Relaxed structures from a DFT study of Si on Al's site in Al2O3 (R-3c)

They can include metastable forms and reference structures, such as a clean host or a free molecule. Learned potentials proposed many of the starting structures, and made any amorphous part.

A periodic cell (Al75O114Si, net moment 1 μB), relaxed in HSE06:
190
Lattice="4.7596 10.9917 -4.3321 7.1393 -9.6178 -4.3321 -11.8989 -1.374 -4.3321" pbc="T T T"
Al -0.009 -0.006 -11.069
Al -0.016 -2.738 -10.577
Al -2.381 1.356 -10.577
Al 2.37 1.374 -10.589
O -0.91 -4.155 -9.792
O -3.104 -2.87 -9.762
O -0.722 -1.252 -9.762
O -3.314 0.001 -9.762
O -0.707 1.29 -9.792
O -3.111 -5.391 -9.747
O 1.648 -2.864 -9.745
O 4.022 -1.264 -9.743
O 1.465 0.001 -9.747
O 6.204 0.001 -9.742
O 4.023 1.264 -9.745
O -3.104 2.86 -9.745
O 1.653 2.864 -9.747
O -0.921 4.134 -9.748
O -3.108 5.383 -9.749
Al -4.757 -5.488 -8.902
Al 0.003 -5.492 -8.915
Al 2.371 -1.375 -8.902
Al 7.135 -1.374 -8.898
Al -4.755 2.741 -8.902
Al -0.005 2.749 -8.915
Al 4.759 2.747 -8.902
Al -2.393 6.863 -8.91
Al -2.38 -1.374 -8.727
Al -4.759 -8.24 -8.412
Al -2.374 -4.119 -8.445
Al 2.376 -4.123 -8.423
Al -4.761 -0.007 -8.445
Al -0.006 0.004 -8.444
Al 4.755 -0.001 -8.412
Al 9.519 0 -8.417
Al -2.378 4.12 -8.423
Al 2.377 4.089 -8.422
Al -4.762 8.243 -8.42
O -1.607 -2.707 -7.677
O -3.921 -1.377 -7.677
O -1.612 -0.038 -7.677
O -3.833 -9.621 -7.588
O -6.414 -8.351 -7.589
O -1.66 -8.354 -7.58
O -4.033 -6.753 -7.576
O 0.731 -6.76 -7.582
O -6.219 -5.489 -7.577
O -1.453 -5.508 -7.586
O 3.306 -5.499 -7.585
O -4.028 -4.23 -7.57
O 0.733 -4.243 -7.581
O 5.486 -4.225 -7.584
O -6.421 -2.635 -7.581
O 3.103 -2.641 -7.577
O 7.867 -2.637 -7.592
O 0.917 -1.373 -7.57
O 5.68 -1.378 -7.589
O 10.444 -1.375 -7.599
O -6.423 -0.11 -7.586
O 3.105 -0.116 -7.576
O 7.865 -0.114 -7.599
O -4.029 1.481 -7.57
O 0.736 1.496 -7.586
O 5.489 1.491 -7.588
O 10.247 1.489 -7.599
O -6.212 2.747 -7.576
O 3.305 2.74 -7.58
O 8.061 2.749 -7.592
O -1.452 2.756 -7.581
O -4.024 4.008 -7.577
O 0.729 4.014 -7.582
O 5.49 4.008 -7.581
O -6.406 5.608 -7.589
O -1.651 5.613 -7.585
O 3.109 5.576 -7.571
O -3.844 6.864 -7.584
O 0.932 6.871 -7.585
O -6.41 8.132 -7.592
O -1.683 8.131 -7.571
O -4.034 9.729 -7.581
Al -4.726 -2.688 -6.806
Al -0.07 -2.748 -6.806
Al -2.345 1.314 -6.806
Al -7.133 -6.876 -6.739
Al -2.381 -6.865 -6.742
Al 2.378 -6.865 -6.737
Al 4.761 -2.738 -6.739
Al 9.518 -2.737 -6.737
Al -7.135 1.373 -6.742
Al 2.376 1.371 -6.742
Al 7.149 1.369 -6.737
Al -4.769 5.493 -6.739
Al -0.003 5.492 -6.737
Al 4.766 5.476 -6.722
Al -2.4 9.622 -6.722
Al -4.763 -5.478 -6.262
Al 0 -5.493 -6.268
Al 4.764 -5.488 -6.255
Al -7.137 -1.376 -6.268
Al 2.365 -1.385 -6.262
Al -4.743 2.741 -6.262
Al -0.003 2.747 -6.268
Al 4.764 2.74 -6.257
Al -9.515 2.757 -6.257
Al -2.39 6.87 -6.255
Al 7.144 6.862 -6.255
Al 2.367 -9.615 -6.228
Al 7.155 -1.366 -6.245
Al 2.383 6.857 -6.228
O 6.375 0.117 -5.46
O 4.03 -9.73 -5.428
O 1.649 -8.127 -5.415
O 6.418 -8.121 -5.41
O -0.921 -6.867 -5.413
O 3.838 -6.871 -5.425
O -3.109 -5.611 -5.414
O 1.652 -5.607 -5.417
O 6.413 -5.6 -5.411
O -5.472 -3.99 -5.403
O -0.731 -4 -5.406
O 4.031 -4.009 -5.417
O -8.062 -2.749 -5.417
O -3.249 -2.746 -5.403
O 1.431 -2.743 -5.403
O 6.214 -2.743 -5.413
O -10.243 -1.486 -5.415
O -5.479 -1.489 -5.406
O 4.019 -1.491 -5.416
O -0.757 -1.441 -5.403
O -7.867 0.11 -5.413
O -3.134 0.065 -5.404
O 1.654 0.113 -5.414
O -10.437 1.38 -5.413
O -5.685 1.376 -5.414
O -0.93 1.368 -5.406
O 3.832 1.374 -5.415
O -7.866 2.632 -5.415
O -3.1 2.611 -5.403
O 1.648 2.636 -5.413
O 6.405 2.642 -5.415
O -5.479 4.227 -5.416
O -0.731 4.234 -5.417
O 4.033 4.227 -5.413
O -3.303 5.496 -5.417
O 1.454 5.492 -5.415
O 6.222 5.49 -5.411
O 4.036 6.747 -5.41
O -0.729 6.76 -5.425
O 1.651 8.356 -5.428
O 6.409 8.355 -5.425
O 3.836 9.618 -5.428
Si -2.38 -1.374 -5.054
Al 4.761 -8.24 -4.566
Al 2.392 -4.129 -4.578
Al -9.52 0.001 -4.57
Al 4.761 -0.004 -4.583
Al -2.38 4.137 -4.578
Al 2.38 4.122 -4.57
Al 4.762 8.241 -4.566
Al -2.348 -4.209 -4.532
Al -4.851 0.016 -4.532
Al 0.059 0.071 -4.532
Al 2.382 -6.871 -4.088
Al -4.829 -2.783 -4.068
Al 0.064 -2.79 -4.068
Al 4.76 -2.745 -4.091
Al -7.167 1.393 -4.09
Al 2.409 1.388 -4.09
Al -2.376 1.451 -4.067
Al 0 5.499 -4.088
Al 4.762 5.493 -4.08
O 3.117 -5.387 -3.252
O 3.103 -2.862 -3.253
O 0.723 -1.254 -3.253
O -4.036 1.253 -3.253
O 3.103 5.382 -3.256
O 0.939 -4.149 -3.239
O -1.595 -2.917 -3.223
O -4.109 -1.282 -3.223
O -6.246 0.016 -3.239
O 3.298 -0.001 -3.25
O -1.436 0.078 -3.223
O 0.756 1.279 -3.239
O -1.637 2.888 -3.239
O 3.114 2.867 -3.247
O 0.923 4.125 -3.249
Al -2.38 -1.374 -2.406
Al 2.384 -1.374 -2.405
Al 0.014 2.763 -2.39
Al 0.009 0.01 -1.896

A periodic cell (Al75O114Si, charge -1), relaxed in HSE06:
190
Lattice="4.7596 10.9917 -4.3321 7.1393 -9.6178 -4.3321 -11.8989 -1.374 -4.3321" pbc="T T T"
Al 0.001 0 -10.875
Al -0.01 -2.778 -10.644
Al -2.4 1.398 -10.643
Al 2.412 1.379 -10.644
O -0.905 -1.408 -9.989
O 1.673 -0.081 -9.99
O -0.765 1.488 -9.989
O -0.93 -4.149 -9.762
O 4.059 1.268 -9.762
O -3.127 2.88 -9.762
O -3.112 -5.396 -9.747
O -3.133 -2.889 -9.743
O 1.635 -2.863 -9.733
O 4.07 -1.27 -9.743
O -3.296 0.016 -9.733
O 6.23 0.002 -9.747
O 1.663 2.847 -9.733
O -0.934 4.158 -9.743
O -3.116 5.393 -9.747
Al -2.351 -1.389 -8.952
Al 2.379 -1.342 -8.952
Al -0.026 2.73 -8.952
Al -4.76 -5.504 -8.907
Al -0.003 -5.495 -8.906
Al 7.148 -1.372 -8.907
Al -4.756 2.75 -8.906
Al 4.761 2.744 -8.906
Al -2.385 6.875 -8.907
Al -4.765 -8.267 -8.403
Al -2.38 -4.122 -8.433
Al 2.372 -4.105 -8.42
Al -4.739 -0.001 -8.42
Al 4.76 -0.001 -8.433
Al 9.543 0.006 -8.403
Al -2.378 4.122 -8.433
Al 2.37 4.105 -8.42
Al -4.776 8.26 -8.403
Si 0.001 0 -8.145
O -3.805 -9.618 -7.614
O -1.636 -8.337 -7.585
O -4.038 -6.762 -7.575
O 0.73 -6.757 -7.58
O -6.217 -5.484 -7.584
O -1.461 -5.496 -7.577
O 3.297 -5.485 -7.582
O -4.028 -4.238 -7.579
O 0.724 -4.239 -7.571
O 5.485 -4.231 -7.585
O -6.405 -2.635 -7.585
O -1.642 -2.632 -7.584
O 3.111 -2.63 -7.579
O 7.859 -2.643 -7.584
O -3.832 -1.379 -7.579
O 5.685 -1.371 -7.579
O -6.398 -0.112 -7.582
O 3.101 -0.107 -7.584
O 7.876 -0.117 -7.575
O -4.031 1.493 -7.571
O 5.491 1.482 -7.577
O 10.233 1.513 -7.614
O -6.215 2.747 -7.58
O -1.457 2.738 -7.584
O 3.31 2.745 -7.571
O 8.039 2.75 -7.585
O -4.028 4.013 -7.577
O 0.723 4.008 -7.579
O 5.488 4.009 -7.58
O -6.4 5.586 -7.585
O -1.654 5.608 -7.579
O 3.103 5.597 -7.582
O -3.836 6.879 -7.575
O 0.922 6.865 -7.585
O -6.426 8.105 -7.614
O -1.639 8.127 -7.584
O 0.939 -1.402 -7.443
O -1.682 -0.111 -7.443
O 0.746 1.512 -7.442
Al -7.142 -6.86 -6.75
Al 9.513 -2.757 -6.75
Al -2.368 9.616 -6.75
Al -2.386 -6.87 -6.734
Al 2.38 -6.864 -6.738
Al -0.017 -2.785 -6.695
Al -4.759 -2.749 -6.744
Al 4.761 -2.748 -6.744
Al -7.133 1.371 -6.738
Al -2.402 1.408 -6.695
Al 2.421 1.376 -6.695
Al 7.144 1.367 -6.734
Al -4.755 5.502 -6.734
Al 0 5.496 -6.744
Al 4.755 5.492 -6.738
Al 2.382 -9.613 -6.253
Al -4.763 -5.49 -6.258
Al -0.003 -5.51 -6.257
Al 4.76 -5.496 -6.252
Al -7.138 -1.374 -6.252
Al 7.137 -1.381 -6.258
Al -9.515 2.744 -6.253
Al -4.769 2.758 -6.257
Al 4.774 2.751 -6.257
Al -2.372 6.87 -6.258
Al 2.38 6.869 -6.252
Al 7.135 6.868 -6.253
Al -2.4 -1.374 -6.23
Al 2.391 -1.392 -6.23
Al 0.011 2.765 -6.23
O 4.025 -9.728 -5.424
O 1.647 -8.129 -5.414
O 6.413 -8.125 -5.43
O -0.923 -6.873 -5.41
O 3.822 -6.871 -5.432
O -3.111 -5.613 -5.415
O 1.645 -5.609 -5.412
O 6.416 -5.599 -5.43
O -5.489 -4.004 -5.418
O -0.733 -4.024 -5.407
O 4.029 -4.01 -5.415
O -8.056 -2.757 -5.43
O -3.303 -2.756 -5.41
O 1.46 -2.768 -5.378
O 6.213 -2.752 -5.418
O -10.241 -1.491 -5.43
O -5.486 -1.484 -5.415
O -0.738 -1.498 -5.381
O 4.039 -1.484 -5.409
O -7.86 0.126 -5.432
O -3.125 0.12 -5.378
O 1.667 0.108 -5.381
O 6.417 0.111 -5.415
O -10.436 1.378 -5.424
O -5.679 1.38 -5.412
O -0.926 1.388 -5.381
O 3.852 1.376 -5.407
O -7.862 2.639 -5.414
O -3.116 2.647 -5.407
O 1.668 2.647 -5.378
O 6.415 2.636 -5.41
O -5.489 4.236 -5.41
O -0.734 4.239 -5.409
O 4.036 4.228 -5.412
O -3.304 5.501 -5.415
O 1.46 5.493 -5.415
O 6.217 5.49 -5.414
O 4.04 6.744 -5.432
O -0.722 6.755 -5.418
O 6.413 8.349 -5.424
O 1.642 8.355 -5.43
O 3.831 9.615 -5.43
Al 4.765 -8.245 -4.586
Al -2.382 -4.134 -4.563
Al 2.381 -4.13 -4.56
Al -9.521 -0.003 -4.586
Al -4.766 0.003 -4.56
Al 4.772 0.003 -4.563
Al -2.388 4.13 -4.563
Al 2.387 4.126 -4.56
Al 4.759 8.248 -4.586
Al 0.001 0 -4.545
Al 2.377 -6.87 -4.096
Al -4.757 -2.749 -4.093
Al 0.003 -2.749 -4.068
Al 4.76 -2.746 -4.093
Al -7.137 1.377 -4.096
Al -2.381 1.372 -4.068
Al 2.38 1.377 -4.068
Al -0.001 5.495 -4.093
Al 4.762 5.492 -4.096
O 5.432 -6.922 -3.343
O 3.098 -5.378 -3.253
O -8.709 -1.243 -3.343
O -6.205 0.007 -3.253
O 3.11 5.37 -3.253
O 3.28 8.164 -3.343
O 0.918 -4.129 -3.24
O -1.654 -2.869 -3.244
O 3.112 -2.86 -3.25
O -4.032 -1.264 -3.25
O 0.731 -1.263 -3.238
O -1.458 -0.001 -3.238
O 3.312 0.001 -3.244
O -4.033 1.27 -3.24
O 0.729 1.263 -3.238
O -1.656 2.867 -3.244
O 3.118 2.858 -3.24
O 0.922 4.124 -3.25
Al -2.385 -1.377 -2.395
Al 2.386 -1.378 -2.396
Al 0.001 2.754 -2.396
Al 0.001 0 -1.909

A periodic cell (Al75O114Si, charge -1), relaxed in HSE06:
190
Lattice="4.7596 10.9917 -4.3321 7.1393 -9.6178 -4.3321 -11.8989 -1.374 -4.3321" pbc="T T T"
Al -0.015 -0.009 -11.083
Al -0.016 -2.738 -10.592
Al -2.381 1.354 -10.592
Al 2.366 1.373 -10.598
O -3.111 -5.389 -9.754
O -0.909 -4.155 -9.807
O -3.104 -2.871 -9.778
O 1.646 -2.864 -9.751
O -0.721 -1.254 -9.778
O -3.313 0.001 -9.778
O 1.463 -0.001 -9.754
O -0.706 1.289 -9.807
O -3.102 2.856 -9.751
O 1.649 2.861 -9.753
O -0.922 4.133 -9.753
O -3.109 5.379 -9.753
O 4.013 -1.267 -9.749
O 6.176 0.006 -9.724
O 4.011 1.263 -9.748
Al -4.755 -5.484 -8.905
Al 0.003 -5.485 -8.92
Al 2.367 -1.377 -8.905
Al 7.138 -1.371 -8.915
Al -4.751 2.737 -8.905
Al -0.011 2.744 -8.92
Al 4.757 2.744 -8.911
Al -2.396 6.859 -8.915
Al -2.379 -1.375 -8.732
Al -2.376 -4.119 -8.456
Al -4.758 -0.006 -8.456
Al -0.005 0.001 -8.456
Al 9.519 -0.001 -8.485
Al -4.759 -8.236 -8.417
Al 2.371 -4.12 -8.424
Al 4.753 -0.004 -8.417
Al -2.377 4.112 -8.424
Al 2.373 4.076 -8.43
Al -4.763 8.241 -8.429
O -1.607 -2.711 -7.7
O -3.923 -1.375 -7.7
O -1.608 -0.038 -7.7
O -3.832 -9.621 -7.592
O -6.414 -8.35 -7.591
O -1.67 -8.349 -7.589
O -4.034 -6.752 -7.58
O 0.732 -6.751 -7.59
O -6.217 -5.489 -7.58
O -1.455 -5.508 -7.599
O 3.304 -5.493 -7.588
O -4.028 -4.231 -7.577
O 0.728 -4.234 -7.587
O 5.487 -4.216 -7.591
O -6.41 -2.635 -7.587
O 3.103 -2.641 -7.58
O 7.868 -2.637 -7.602
O 0.918 -1.374 -7.577
O 5.679 -1.381 -7.591
O 10.443 -1.373 -7.619
O -6.421 -0.108 -7.599
O 3.105 -0.119 -7.58
O 7.869 -0.114 -7.619
O -4.029 1.481 -7.577
O 0.738 1.493 -7.599
O 5.488 1.49 -7.592
O 10.246 1.486 -7.619
O -6.209 2.747 -7.58
O -1.456 2.746 -7.587
O 3.306 2.727 -7.589
O 8.062 2.748 -7.602
O -4.024 4.006 -7.58
O 0.721 4.008 -7.59
O 5.492 4.003 -7.589
O 3.105 5.521 -7.574
O -6.403 5.607 -7.591
O -1.655 5.607 -7.588
O -3.852 6.859 -7.591
O 0.931 6.864 -7.588
O -6.41 8.131 -7.602
O -1.703 8.12 -7.579
O -4.038 9.729 -7.589
Al -4.696 -2.676 -6.793
Al -0.094 -2.73 -6.793
Al 9.52 -2.731 -6.751
Al -2.348 1.283 -6.793
Al 7.155 1.364 -6.751
Al -7.129 -6.877 -6.742
Al -2.382 -6.862 -6.746
Al 2.379 -6.868 -6.744
Al 4.761 -2.737 -6.742
Al -7.13 1.371 -6.746
Al 2.374 1.367 -6.746
Al -4.77 5.49 -6.742
Al -0.001 5.493 -6.744
Al 4.761 5.471 -6.731
Al -2.401 9.628 -6.731
Al -4.761 -5.472 -6.263
Al 0.002 -5.489 -6.277
Al 4.769 -5.486 -6.263
Al -7.134 -1.38 -6.277
Al 2.36 -1.388 -6.263
Al 7.157 -1.366 -6.26
Al -4.737 2.737 -6.263
Al -0.007 2.745 -6.277
Al 4.768 2.735 -6.266
Al -9.512 2.76 -6.266
Al -2.394 6.872 -6.263
Al 7.145 6.856 -6.263
Al 2.358 -9.624 -6.226
Al 2.396 6.853 -6.226
O 4.033 -9.725 -5.452
O 6.376 0.116 -5.475
O 1.646 8.354 -5.452
O 3.841 9.613 -5.452
O 1.648 -8.128 -5.418
O 6.437 -8.1 -5.391
O -0.92 -6.875 -5.429
O 3.842 -6.87 -5.433
O -3.108 -5.615 -5.419
O 1.656 -5.61 -5.424
O 6.416 -5.591 -5.417
O -5.481 -3.996 -5.403
O -0.728 -4.012 -5.42
O 4.036 -4.009 -5.421
O -8.065 -2.752 -5.424
O -3.263 -2.751 -5.405
O 1.442 -2.749 -5.403
O 6.217 -2.742 -5.419
O -10.242 -1.486 -5.418
O -5.489 -1.487 -5.42
O -0.746 -1.451 -5.405
O 4.021 -1.492 -5.421
O -7.872 0.111 -5.429
O -3.13 0.079 -5.405
O 1.657 0.115 -5.419
O -10.43 1.39 -5.416
O -5.687 1.376 -5.419
O -0.922 1.374 -5.42
O 3.837 1.37 -5.421
O -7.865 2.637 -5.421
O -3.099 2.622 -5.403
O 1.654 2.639 -5.429
O 6.409 2.64 -5.422
O -5.478 4.227 -5.421
O -0.729 4.238 -5.424
O 4.039 4.215 -5.416
O -3.305 5.499 -5.421
O 1.456 5.49 -5.418
O 6.23 5.482 -5.417
O 4.046 6.719 -5.391
O -0.732 6.761 -5.433
O 6.409 8.35 -5.433
Si -2.379 -1.375 -4.901
Al 4.764 -8.245 -4.582
Al 2.397 -4.132 -4.582
Al -9.52 0.003 -4.578
Al 4.768 -0.008 -4.588
Al -2.38 4.14 -4.582
Al 2.384 4.12 -4.578
Al 4.758 8.24 -4.583
Al -2.341 -4.21 -4.523
Al -4.855 0.009 -4.523
Al 0.057 0.077 -4.523
Al 2.383 -6.873 -4.097
Al -4.832 -2.78 -4.069
Al 0.064 -2.796 -4.069
Al 4.767 -2.742 -4.092
Al -7.174 1.402 -4.097
Al 2.423 1.389 -4.097
Al -2.37 1.452 -4.069
Al 0.001 5.499 -4.097
Al 4.767 5.491 -4.085
O 3.126 -5.393 -3.259
O 3.111 -2.864 -3.256
O 0.729 -1.253 -3.256
O 3.307 -0.007 -3.258
O -4.039 1.257 -3.256
O 3.124 2.872 -3.257
O 0.926 4.128 -3.257
O 3.105 5.381 -3.26
O 0.958 -4.162 -3.247
O -1.515 -3.061 -3.169
O -4.272 -1.28 -3.169
O -6.289 0.045 -3.242
O -1.351 0.217 -3.169
O 0.805 1.301 -3.242
O -1.634 2.91 -3.247
Al -2.379 -1.375 -2.554
Al 2.382 -1.375 -2.412
Al 0.02 2.761 -2.399
Al 0.006 0.022 -1.894

A periodic cell (Al75O114Si, charge -2, net moment 1 μB), relaxed in HSE06:
190
Lattice="4.7596 10.9917 -4.3321 7.1393 -9.6178 -4.3321 -11.8989 -1.374 -4.3321" pbc="T T T"
Al -0.003 -0.01 -11.079
Al -2.381 -4.124 -10.942
Al -0.004 -2.756 -10.586
Al 2.387 1.336 -10.589
Al -2.376 1.37 -10.591
O 1.66 -2.86 -9.75
O -0.721 -1.239 -9.766
O -3.302 0.008 -9.758
O 1.462 -0.015 -9.75
O -0.724 1.269 -9.752
O 1.659 2.786 -9.756
O -3.122 2.85 -9.751
O -0.956 4.099 -9.754
O -3.114 -5.414 -9.735
O -0.897 -4.115 -9.735
O -3.13 -2.844 -9.735
O 4.03 -1.263 -9.749
O 6.219 -0.01 -9.747
O 4.04 1.251 -9.75
O -3.117 5.384 -9.742
Al -4.751 -5.494 -8.944
Al -0.009 -5.493 -8.944
Al -2.382 -1.386 -8.944
Al 2.386 -1.379 -8.906
Al 7.161 -1.391 -8.906
Al 4.748 2.748 -8.895
Al -4.768 2.752 -8.902
Al 0.021 2.753 -8.909
Al -2.373 6.875 -8.895
Al -4.769 -8.253 -8.437
Al 2.389 -4.129 -8.437
Al -4.762 0.009 -8.437
Al -0.004 0.006 -8.432
Al 4.773 -0.004 -8.428
Al 9.519 -0.027 -8.412
Al -2.381 4.124 -8.425
Al 2.39 4.195 -8.379
Al -4.769 8.23 -8.428
Al -2.381 -4.124 -7.98
O -3.843 -9.634 -7.595
O -6.419 -8.366 -7.585
O -1.646 -8.394 -7.588
O -4.053 -6.777 -7.612
O 0.781 -6.789 -7.588
O -1.383 -5.656 -7.638
O -6.269 -5.531 -7.588
O 3.312 -5.501 -7.585
O -4.206 -4.222 -7.638
O 0.752 -4.246 -7.612
O 5.489 -4.245 -7.574
O -6.445 -2.626 -7.588
O 3.122 -2.636 -7.595
O -1.553 -2.495 -7.638
O -3.842 -1.35 -7.612
O 0.95 -1.354 -7.588
O 5.681 -1.367 -7.575
O -6.421 -0.103 -7.595
O -1.654 -0.054 -7.588
O 3.121 -0.106 -7.582
O 7.863 -0.104 -7.578
O -4.035 1.493 -7.585
O 0.728 1.48 -7.579
O 5.489 1.482 -7.581
O 10.239 1.486 -7.574
O 3.305 2.741 -7.582
O 8.059 2.748 -7.583
O -6.211 2.751 -7.574
O -1.459 2.756 -7.583
O -4.028 4.008 -7.583
O 0.719 3.994 -7.571
O 5.499 3.999 -7.57
O -6.401 5.604 -7.578
O -1.665 5.6 -7.57
O -3.839 6.866 -7.581
O -6.404 8.125 -7.575
O -1.657 8.128 -7.582
O -4.031 9.711 -7.582
O 7.869 -2.634 -7.549
O 10.443 -1.38 -7.549
O 3.148 5.501 -7.448
O 0.811 6.884 -7.448
Al -2.404 -6.951 -6.734
Al -7.172 -6.892 -6.74
Al 2.412 -6.89 -6.74
Al -4.816 -2.691 -6.734
Al 0.079 -2.732 -6.734
Al 4.766 -2.749 -6.747
Al -7.145 1.377 -6.747
Al -2.382 1.409 -6.74
Al 2.381 1.383 -6.745
Al 7.139 1.373 -6.744
Al -4.759 5.492 -6.744
Al -0.005 5.495 -6.708
Al 4.76 5.489 -6.708
Al -2.372 9.608 -6.745
Al 2.379 6.867 -6.454
Al 2.38 -9.629 -6.258
Al 0.063 -5.555 -6.297
Al -4.841 -5.525 -6.297
Al 4.757 -5.494 -6.259
Al -7.175 -1.366 -6.257
Al 2.406 -1.351 -6.257
Al 7.145 -1.376 -6.254
Al -2.364 -1.293 -6.297
Al -4.764 2.742 -6.259
Al 4.757 2.75 -6.252
Al -9.524 2.751 -6.254
Al 0.006 2.751 -6.258
Al -2.376 6.867 -6.252
Al 7.13 6.87 -6.258
Si -2.381 -4.125 -5.526
O 4.026 -9.722 -5.411
O 1.652 -8.143 -5.41
O 6.408 -8.132 -5.415
O -0.921 -6.872 -5.413
O 3.848 -6.88 -5.418
O -3.23 -5.808 -5.443
O 1.684 -5.629 -5.422
O 6.4 -5.615 -5.425
O -5.49 -4.015 -5.413
O -0.498 -4.018 -5.443
O 4.019 -4.012 -5.42
O -8.075 -2.755 -5.417
O 6.189 -2.756 -5.434
O 1.514 -2.707 -5.424
O -3.414 -2.548 -5.443
O -10.247 -1.489 -5.417
O -5.555 -1.461 -5.424
O -0.731 -1.487 -5.413
O 4.038 -1.478 -5.418
O -7.882 0.111 -5.418
O -3.11 0.148 -5.422
O 1.652 0.122 -5.417
O 6.403 0.116 -5.418
O -10.445 1.362 -5.418
O -5.678 1.361 -5.42
O -0.917 1.377 -5.41
O 3.835 1.37 -5.417
O -7.851 2.613 -5.434
O -3.109 2.648 -5.418
O 1.656 2.64 -5.414
O 6.413 2.634 -5.415
O -5.48 4.225 -5.425
O -0.736 4.222 -5.411
O 4.059 4.199 -5.355
O -3.304 5.49 -5.415
O 1.441 5.492 -5.393
O 6.227 5.492 -5.411
O -0.772 6.746 -5.355
O 4.039 6.743 -5.393
O 1.657 8.367 -5.393
O 6.402 8.355 -5.414
O 3.849 9.656 -5.355
Al 4.757 -8.256 -4.569
Al 2.362 -4.11 -4.576
Al -9.525 -0.007 -4.574
Al -4.765 -0.025 -4.576
Al 0.002 -0.013 -4.563
Al 4.757 0.004 -4.574
Al -2.371 4.123 -4.569
Al 2.38 4.146 -4.574
Al 4.735 8.229 -4.574
Al 2.375 -6.875 -4.093
Al 4.753 -2.757 -4.1
Al -7.132 1.37 -4.1
Al -2.376 1.369 -4.093
Al 2.373 1.384 -4.096
Al 0.019 5.506 -4.08
Al 4.737 5.504 -4.08
Al -4.701 -2.798 -4.047
Al -0.072 -2.779 -4.047
O 3.098 -5.393 -3.251
O 0.73 -1.26 -3.25
O -4.022 1.255 -3.251
O -1.653 2.854 -3.251
O 0.938 -4.125 -3.239
O 3.11 -2.86 -3.247
O -4.039 -1.25 -3.239
O -6.221 -0.002 -3.247
O -1.456 0.012 -3.238
O 3.287 0.005 -3.25
O 0.728 1.261 -3.249
O 3.1 2.853 -3.243
O 0.915 4.111 -3.246
O 3.103 5.381 -3.217
O -1.582 -2.775 -3.116
Al -2.378 -1.374 -2.375
Al 2.368 -1.38 -2.413
Al -0.002 2.745 -2.412
Al -0.004 -0.007 -1.92
